First-principles data

Compound & Space group & Case & Functional & Lattice parameter a [Å] & Unit-cell parameter c [Å] & Average bond length at the dopant site (4 nearest neighbors) [Å] & Change in average atomic volume [%] \\
\hline
Ta2TiSi3C6 & P3m1 & N substituting for C (site 5 of 6), 1 in 18 & r2SCAN & 3.197 & 16.27 & 1.983 & -0.512 \\